Computed values

crystal & system & functional & remark & result \\
\hline
the reaction SiFN(CH3)2* → SiN(CH3)2* + F* on Si-terminated MnP-type RhSi(011) (axes b < a < c) & - & harmonic transition-state theory on optB88-vdW//rev-vdW-DF2 & the same calculation in rev-vdW-DF2 missed its lab check on barriers & log10 of the forward rate coefficient in s⁻¹ at 200 °C 4.9; log10 of the forward rate coefficient in s⁻¹ at 300 °C 6.5; log10 of the forward rate coefficient in s⁻¹ at 400 °C 7.6; log10 of the backward rate constant in site⁻¹ s⁻¹ at 300 °C and unit coverages 8.9 \\
SiH$_{3}$OC(CH$_{3}$)(CHC(CH$_{3}$)(O))* → acac* + SiH$_{3}$* on Ir(111) & acac: acetylacetonate & harmonic transition-state theory on r2SCAN+rVV10//rev-vdW-DF2 & the same calculation in rev-vdW-DF2 missed its lab check on barriers; a lower, chelated state may have been missed; the path may rise further; the barrier may be far too high, as the path may not begin at the reactant's lowest pose; it probably has a faster way to split; only an estimate, as no saddle converged; further bonds break past the saddle & log10 of the forward rate coefficient in s⁻¹ at 200 °C 4.2; log10 of the forward rate coefficient in s⁻¹ at 300 °C 5.8; log10 of the forward rate coefficient in s⁻¹ at 400 °C 7.0 \\
the reaction CH3CH2CH2CH* → CH3CH2CH2C* + H* on Ru(0001) & - & harmonic transition-state theory on optB88-vdW//rev-vdW-DF2 & the same calculation in rev-vdW-DF2 missed its lab check on barriers & log10 of the forward rate coefficient in s⁻¹ at 200 °C 13.0; log10 of the forward rate coefficient in s⁻¹ at 300 °C 13.1; log10 of the forward rate coefficient in s⁻¹ at 400 °C 13.1; log10 of the backward rate constant in site⁻¹ s⁻¹ at 300 °C and unit coverages 6.1 \\
CH$_{3}$CH* dissociation to CH$_{2}$CH* + H* at the (111) surface of molybdenum & - & harmonic transition-state theory on r2SCAN+rVV10//rev-vdW-DF2 & the same calculation in rev-vdW-DF2 missed its lab check on barriers & log10 of the forward rate coefficient in s⁻¹ at 200 °C 11.2; log10 of the forward rate coefficient in s⁻¹ at 300 °C 11.3; log10 of the forward rate coefficient in s⁻¹ at 400 °C 11.4; log10 of the backward rate constant in site⁻¹ s⁻¹ at 300 °C and unit coverages 6.3 \\
surface reaction BH(ads) → B(ads) + H(ads) on Ni(111) & - & harmonic transition-state theory on RPBE//rev-vdW-DF2 & - & log10 of the forward rate coefficient in s⁻¹ at 200 °C 4.5; log10 of the forward rate coefficient in s⁻¹ at 300 °C 6.1; log10 of the forward rate coefficient in s⁻¹ at 400 °C 7.2; log10 of the backward rate constant in site⁻¹ s⁻¹ at 300 °C and unit coverages 10.7 \\
CHC(C)OH* dissociation to CHC(C)O* + H* at the (211) surface of rhodium & - & harmonic transition-state theory on r2SCAN+rVV10//rev-vdW-DF2 & the same calculation in rev-vdW-DF2 missed its lab check on barriers; the slab's lower magnetic state isn't used & log10 of the forward rate coefficient in s⁻¹ at 200 °C 5.5; log10 of the forward rate coefficient in s⁻¹ at 300 °C 6.8; log10 of the forward rate coefficient in s⁻¹ at 400 °C 7.7; log10 of the backward rate constant in site⁻¹ s⁻¹ at 300 °C and unit coverages 6.3 \\
surface reaction CH$_{3}$CHO_ads → CH$_{3}$CO_ads + H_ads on NiSi(111), Ni/Si termination & - & harmonic transition-state theory on r2SCAN+rVV10//rev-vdW-DF2 & the same calculation in rev-vdW-DF2 missed its lab check on barriers & log10 of the forward rate coefficient in s⁻¹ at 200 °C 6.8; log10 of the forward rate coefficient in s⁻¹ at 300 °C 7.9; log10 of the forward rate coefficient in s⁻¹ at 400 °C 8.6; log10 of the backward rate constant in site⁻¹ s⁻¹ at 300 °C and unit coverages 5.0; common logarithm of the reaction probability per molecule striking the surface from the gas at 300 °C 0.0 \\
splitting of SiF$_{2}$CH$_{3}$* into CH$_{3}$* and SiF$_{2}$* on the C54-TiSi$_{2}$(111) surface with silicon as the outermost layer & - & harmonic transition-state theory on optB88-vdW//rev-vdW-DF2 & the same calculation in rev-vdW-DF2 missed its lab check on barriers & log10 of the forward rate coefficient in s⁻¹ at 200 °C 3.6; log10 of the forward rate coefficient in s⁻¹ at 300 °C 5.1; log10 of the forward rate coefficient in s⁻¹ at 400 °C 6.1; log10 of the backward rate constant in site⁻¹ s⁻¹ at 300 °C and unit coverages 8.9 \\
splitting of SiH$_{3}$OH* into SiH$_{3}$* and OH* on the tetragonal WSi$_{2}$(112) surface with silicon as the outermost layer & - & harmonic transition-state theory on rev-vdW-DF2 & this method missed its lab check on barriers & log10 of the forward rate coefficient in s⁻¹ at 200 °C 7.6; log10 of the forward rate coefficient in s⁻¹ at 300 °C 8.2; log10 of the forward rate coefficient in s⁻¹ at 400 °C 8.7; log10 of the backward rate constant in site⁻¹ s⁻¹ at 300 °C and unit coverages -1.0; common logarithm of the reaction probability per molecule striking the surface from the gas at 300 °C -3.3 \\
reaction Ni(Me-amd)* → Ni* + Me-amd* on Al/Ni-terminated NiAl(110) & Me-amd: N,N'-dimethylacetamidinate & harmonic transition-state theory on optB88-vdW//rev-vdW-DF2 & the same calculation in rev-vdW-DF2 missed its lab check on barriers; the saddle has no imaginary mode on a rigid slab & log10 of the forward rate coefficient in s⁻¹ at 200 °C 7.5; log10 of the forward rate coefficient in s⁻¹ at 300 °C 8.3; log10 of the forward rate coefficient in s⁻¹ at 400 °C 8.9; log10 of the backward rate constant in site⁻¹ s⁻¹ at 300 °C and unit coverages 9.9 \\
the reaction SiFI3* → SiI3* + F* on Si-terminated tetragonal MoSi2(112) & - & harmonic transition-state theory on rev-vdW-DF2 & this method missed its lab check on barriers; an adsorbate has partly split; the path may rise further; a lower path, on which other bonds change too, may exist; the barrier may be far too high, as the path may not begin at the reactant's lowest pose; only an estimate, as no saddle converged & log10 of the forward rate coefficient in s⁻¹ at 200 °C -9.3; log10 of the forward rate coefficient in s⁻¹ at 300 °C -5.8; log10 of the forward rate coefficient in s⁻¹ at 400 °C -3.2 \\
CH$_{3}$NCHO* + O* → CH$_{3}$NCO* + OH* step on the (111) surface of Cu & - & harmonic transition-state theory on rev-vdW-DF2 & this method missed its lab check on barriers & common logarithm of the rate constant of the forward reaction in s⁻¹ per site, at 200 °C and unit coverages -1.7; common logarithm of the rate constant of the forward reaction in s⁻¹ per site, at 300 °C and unit coverages 0.9; common logarithm of the rate constant of the forward reaction in s⁻¹ per site, at 400 °C and unit coverages 2.8; log10 of the backward rate constant in site⁻¹ s⁻¹ at 300 °C and unit coverages 2.4 \\
reaction Al(EtCp)I* → Al(EtCp)* + I* on Al/Co-terminated CoAl(110) & - & harmonic transition-state theory on rev-vdW-DF2 & this method missed its lab check on barriers; an earlier saddle may be higher & log10 of the forward rate coefficient in s⁻¹ at 200 °C 7.0; log10 of the forward rate coefficient in s⁻¹ at 300 °C 7.9; log10 of the forward rate coefficient in s⁻¹ at 400 °C 8.5; log10 of the backward rate constant in site⁻¹ s⁻¹ at 300 °C and unit coverages 3.2 \\